DFT results

| Crystal | System | Method | Remark | Result |
|---|---|---|---|---|
| amorphous InGaZnO_x (In/Ga/Zn molar ratio 1/4/1) | O atom (neighbours Ga at 1.79 Å (which has 4 O), Ga at 1.95 Å (5 O), Zn at 1.97 Å (4 O)), defect-free, melt-quenched sample 6, broadened by 1 eV, energy scale aligned to the experimental peak of ZnO | LAK with a full core hole on r²SCAN geometries | not checked against measurements; a learned potential made the glass | O K-edge σ_abs at peak 1 of 5 0.95 Mb; O K-edge XAS peak cross-section (peak 2 of 5) 0.89 Mb; O K-edge XANES intensity at the top of peak 3 of 5 (as a cross section) 0.70 Mb; maximum cross-section of the 4th of 5 peaks in the O K-edge absorption spectrum 0.69 Mb; maximum cross-section of the 5th of 5 peaks in the O K-edge absorption spectrum 0.64 Mb |
| low-density amorphous InGaZnO4 (5.24 g/cm³) | O atom (neighbours Zn at 1.95 Å (which has 4 O), Zn at 1.98 Å (4 O), In at 2.09 Å (5 O), In at 2.24 Å (6 O)), defect-free, melt-quenched sample 6, broadened by 1 eV, energy scale aligned to the experimental peak of ZnO | r²SCAN with half a core hole | not checked against measurements; a learned potential made the glass | O K-edge σ_abs at peak 1 of 3 1.06 Mb; O K-edge XAS peak cross-section (peak 2 of 3) 1.05 Mb; O K-edge XANES intensity at the top of peak 3 of 3 (as a cross section) 1.14 Mb |
| amorphous indium zinc oxide with an atomic In:Zn ratio of 1:5 | O atom (neighbours Zn at 1.93 Å (which has 4 O), Zn at 1.97 Å (4 O), In at 2.08 Å (5 O)), defect-free, melt-quenched sample 1, broadened by 1 eV, energy scale aligned to the experimental peak of ZnO | r²SCAN with half a core hole | not checked against measurements; a learned potential made the glass | O K-edge σ_abs at peak 1 of 2 1.31 Mb; O K-edge XAS peak cross-section (peak 2 of 2) 0.51 Mb |
| amorphous indium gallium oxide with an atomic In:Ga ratio of 1:1 | O atom (neighbours Ga at 1.81 Å (which has 4 O), In at 2.07 Å (6 O), In at 2.17 Å (5 O)), defect-free, melt-quenched sample 5, broadened by 1 eV, energy scale aligned to the experimental peak of ZnO | r²SCAN with a full core hole | not checked against measurements; a learned potential made the glass | O K-edge σ_abs at peak 1 of 4 0.84 Mb; O K-edge XAS peak cross-section (peak 2 of 4) 0.89 Mb; O K-edge XANES intensity at the top of peak 3 of 4 (as a cross section) 0.65 Mb; maximum cross-section of the 4th of 4 peaks in the O K-edge absorption spectrum 0.58 Mb |
| amorphous InGaZnO_x (In/Ga/Zn molar ratio 10/1/1) | O atom (neighbours In at 2.07 Å (which has 5 O), In at 2.18 Å (6 O), In at 2.18 Å (6 O); 1.93 Å from the defect) at an O vacancy (charge +2; the missing O was bonded to 4 In; nearest metals In at 2.1 Å, In at 2.2 Å, In at 2.5 Å, In at 2.7 Å and In at 3.0 Å), broadened by 1 eV, energy scale aligned to the experimental peak of ZnO | LAK with a full core hole on r²SCAN geometries | not checked against measurements; a learned potential made the glass; includes a lasting rearrangement of the glass | O K-edge σ_abs at peak 1 of 4 1.12 Mb; O K-edge XAS peak cross-section (peak 2 of 4) 0.54 Mb; O K-edge XANES intensity at the top of peak 3 of 4 (as a cross section) 0.60 Mb; maximum cross-section of the 4th of 4 peaks in the O K-edge absorption spectrum 0.43 Mb |
| amorphous InGaZnO_x (In/Ga/Zn molar ratio 1/3/2) | O atom (neighbours Ga at 1.82 Å (which has 4 O), Ga at 1.92 Å (4 O), Zn at 1.99 Å (4 O)), defect-free, melt-quenched sample 5, broadened by 1 eV, energy scale aligned to the experimental peak of ZnO | r²SCAN with a full core hole | not checked against measurements; a learned potential made the glass | O K-edge σ_abs at peak 1 of 3 1.11 Mb; O K-edge XAS peak cross-section (peak 2 of 3) 0.87 Mb; O K-edge XANES intensity at the top of peak 3 of 3 (as a cross section) 0.57 Mb |
| amorphous InGaZnO_x (In/Ga/Zn molar ratio 1/1/2) | O atom (neighbours Zn at 1.97 Å (which has 4 O), Zn at 1.97 Å (4 O), Ga at 2.00 Å (5 O), Zn at 2.08 Å (4 O); 2.56 Å from the defect) at an O vacancy (charge +2; the missing O was bonded to 4 Zn; nearest metals Zn at 1.9 Å, Zn at 2.2 Å, Zn at 2.4 Å, Zn at 2.7 Å and Zn at 2.9 Å), broadened by 1 eV, energy scale aligned to the experimental peak of ZnO | LAK with a full core hole on r²SCAN geometries | not checked against measurements; a learned potential made the glass | σ_abs at the only O K-edge peak 0.86 Mb |
| amorphous gallium zinc oxide with an atomic Ga:Zn ratio of 1:1 | O atom (neighbours Ga at 1.87 Å (which has 4 O), Zn at 1.90 Å (3 O), Zn at 1.97 Å (4 O), Zn at 2.15 Å (4 O); 2.75 Å from the defect) at an O vacancy (charge +2; the missing O was bonded to 4 Zn; nearest metals Zn at 2.3 Å, Zn at 2.5 Å, Zn at 2.7 Å, Zn at 2.7 Å and Ga at 3.3 Å), broadened by 1 eV, energy scale aligned to the experimental peak of ZnO | r²SCAN with half a core hole | not checked against measurements; a learned potential made the glass | O K-edge σ_abs at peak 1 of 5 1.00 Mb; O K-edge XAS peak cross-section (peak 2 of 5) 1.00 Mb; O K-edge XANES intensity at the top of peak 3 of 5 (as a cross section) 1.01 Mb; maximum cross-section of the 4th of 5 peaks in the O K-edge absorption spectrum 0.65 Mb; maximum cross-section of the 5th of 5 peaks in the O K-edge absorption spectrum 0.69 Mb |
| amorphous InGaZnO_x (In/Ga/Zn molar ratio 2/3/1) | O atom (neighbours In at 2.05 Å (which has 5 O), In at 2.08 Å (6 O), In at 2.13 Å (6 O)), defect-free, melt-quenched sample 5, broadened by 1 eV, energy scale aligned to the experimental peak of ZnO | r²SCAN with a full core hole | not checked against measurements; a learned potential made the glass | O K-edge σ_abs at peak 1 of 3 0.96 Mb; O K-edge XAS peak cross-section (peak 2 of 3) 0.98 Mb; O K-edge XANES intensity at the top of peak 3 of 3 (as a cross section) 0.44 Mb |
| amorphous indium gallium oxide with an atomic In:Ga ratio of 2:1 | O atom (neighbours Ga at 1.82 Å (which has 4 O), In at 2.04 Å (5 O), In at 2.19 Å (6 O)), defect-free, melt-quenched sample 4, broadened by 1 eV, energy scale aligned to the experimental peak of ZnO | LAK with a full core hole on r²SCAN geometries | not checked against measurements; a learned potential made the glass | O K-edge σ_abs at peak 1 of 3 1.06 Mb; O K-edge XAS peak cross-section (peak 2 of 3) 0.82 Mb; O K-edge XANES intensity at the top of peak 3 of 3 (as a cross section) 0.75 Mb |
| amorphous In2O3 (a-In2O3) | mean spectrum of 56 random O atoms, without defects, with a broadening of 1 eV, energy calibration based on the measured peak position of ZnO | r²SCAN with half a core hole | not checked against measurements; a learned potential made the glass | O K-edge σ_abs at peak 1 of 2 1.09 Mb; O K-edge XAS peak cross-section (peak 2 of 2) 0.85 Mb |
| amorphous InGaZnO_x (In/Ga/Zn molar ratio 2/1/2) | O atom (neighbours Ga at 1.85 Å (which has 5 O), Zn at 1.97 Å (4 O), In at 2.20 Å (6 O), In at 2.58 Å (6 O)), defect-free, melt-quenched sample 6, broadened by 1 eV, energy scale aligned to the experimental peak of ZnO | r²SCAN with half a core hole | not checked against measurements; a learned potential made the glass | O K-edge σ_abs at peak 1 of 3 1.03 Mb; O K-edge XAS peak cross-section (peak 2 of 3) 0.88 Mb; O K-edge XANES intensity at the top of peak 3 of 3 (as a cross section) 0.62 Mb |
| amorphous InGaZnO_x (In/Ga/Zn molar ratio 3/2/1) | O atom (neighbours In at 2.05 Å (which has 4 O), In at 2.11 Å (6 O), In at 2.28 Å (6 O)), defect-free, melt-quenched sample 5, broadened by 1 eV, energy scale aligned to the experimental peak of ZnO | r²SCAN with half a core hole | not checked against measurements; a learned potential made the glass | O K-edge σ_abs at peak 1 of 2 1.41 Mb; O K-edge XAS peak cross-section (peak 2 of 2) 0.81 Mb |
| amorphous gallium zinc oxide with an atomic Ga:Zn ratio of 5:1 | mean spectrum of 8 random O atoms, defect-free, melt-quenched sample 3, broadened by 1 eV, energy scale aligned to the experimental peak of ZnO | r²SCAN with a full core hole | not checked against measurements; a learned potential made the glass | σ_abs at the only O K-edge peak 1.09 Mb |
| amorphous In-Zn oxide (In:Zn = 1:1) | O atom (neighbours Zn at 1.93 Å (which has 4 O), Zn at 1.95 Å (4 O), Zn at 2.17 Å (4 O), In at 2.20 Å (5 O); 2.61 Å from the defect) at an O vacancy (charge +2; the missing O was bonded to 1 In and 3 Zn; nearest metals In at 1.9 Å, Zn at 2.2 Å, Zn at 2.6 Å, Zn at 3.0 Å and Zn at 3.3 Å), 1 eV broadening, energy scale calibrated to ZnO's measured peak | LAK with a full core hole on r²SCAN geometries | not checked against measurements; a learned potential made the glass; includes a lasting rearrangement of the glass | O K-edge σ_abs at peak 1 of 4 1.14 Mb; O K-edge XAS peak cross-section (peak 2 of 4) 0.73 Mb; O K-edge XANES intensity at the top of peak 3 of 4 (as a cross section) 0.42 Mb; maximum cross-section of the 4th of 4 peaks in the O K-edge absorption spectrum 0.46 Mb |
| amorphous InGaZnO_x (In/Ga/Zn molar ratio 1/3/6) | O atom (neighbours Ga at 1.85 Å (which has 4 O), Zn at 2.01 Å (3 O), Zn at 2.07 Å (5 O), Ga at 2.13 Å (5 O); 2.76 Å from the defect) at an O vacancy (charge 0; the missing O was bonded to 1 Ga and 3 Zn; nearest metals Zn at 1.7 Å, Zn at 1.7 Å, Zn at 1.9 Å, Ga at 2.1 Å and Ga at 3.3 Å), broadened by 1 eV, energy scale aligned to the experimental peak of ZnO | r²SCAN with half a core hole | not checked against measurements; a learned potential made the glass | O K-edge σ_abs at peak 1 of 3 0.96 Mb; O K-edge XAS peak cross-section (peak 2 of 3) 1.25 Mb; O K-edge XANES intensity at the top of peak 3 of 3 (as a cross section) 0.42 Mb |
| amorphous indium gallium oxide with an atomic In:Ga ratio of 1:2 | O atom (neighbours Ga at 1.86 Å (which has 5 O), In at 2.01 Å (5 O), In at 2.21 Å (5 O)), defect-free, melt-quenched sample 2, broadened by 1 eV, energy scale aligned to the experimental peak of ZnO | LAK with a full core hole on r²SCAN geometries | not checked against measurements; a learned potential made the glass | O K-edge σ_abs at peak 1 of 4 0.69 Mb; O K-edge XAS peak cross-section (peak 2 of 4) 0.99 Mb; O K-edge XANES intensity at the top of peak 3 of 4 (as a cross section) 0.71 Mb; maximum cross-section of the 4th of 4 peaks in the O K-edge absorption spectrum 0.56 Mb |
| amorphous indium zinc oxide with an atomic In:Zn ratio of 2:1 | O atom (of a hydroxyl; neighbours In at 2.19 Å (which has 6 O), In at 2.22 Å (6 O), In at 2.25 Å (6 O); H at 1.012 Å; 1.01 Å from the defect) at interstitial H (charge +1; as a hydroxyl; nearest metals In at 2.6 Å, In at 2.7 Å, In at 2.8 Å, In at 2.9 Å and In at 3.0 Å), broadened by 1 eV, energy scale aligned to the experimental peak of ZnO | r²SCAN with a full core hole | not checked against measurements; a learned potential made the glass | O K-edge σ_abs at peak 1 of 2 0.73 Mb; O K-edge XAS peak cross-section (peak 2 of 2) 1.26 Mb |
| amorphous InGaZnO_x (In/Ga/Zn molar ratio 2/1/3) | O atom (neighbours Zn at 1.93 Å (which has 3 O), Zn at 1.99 Å (4 O), Zn at 2.03 Å (4 O), Zn at 2.04 Å (4 O)), defect-free, melt-quenched sample 7, broadened by 1 eV, energy scale aligned to the experimental peak of ZnO | r²SCAN with a full core hole | not checked against measurements; a learned potential made the glass | O K-edge σ_abs at peak 1 of 3 1.18 Mb; O K-edge XAS peak cross-section (peak 2 of 3) 0.84 Mb; O K-edge XANES intensity at the top of peak 3 of 3 (as a cross section) 0.50 Mb |
| amorphous InGaZnO_x (In/Ga/Zn molar ratio 1/1/4) | O atom (neighbours Ga at 1.87 Å (which has 4 O), Zn at 2.00 Å (4 O), Zn at 2.07 Å (4 O), Zn at 2.15 Å (4 O); 3.15 Å from the defect) at an O vacancy (charge +2; the missing O was bonded to 1 In, 1 Ga and 2 Zn; nearest metals Zn at 2.6 Å, In at 2.6 Å, Ga at 2.7 Å, Zn at 2.8 Å and Ga at 3.2 Å), broadened by 1 eV, energy scale aligned to the experimental peak of ZnO | r²SCAN with half a core hole | not checked against measurements; a learned potential made the glass | O K-edge σ_abs at peak 1 of 4 1.15 Mb; O K-edge XAS peak cross-section (peak 2 of 4) 1.21 Mb; O K-edge XANES intensity at the top of peak 3 of 4 (as a cross section) 0.52 Mb; maximum cross-section of the 4th of 4 peaks in the O K-edge absorption spectrum 0.53 Mb |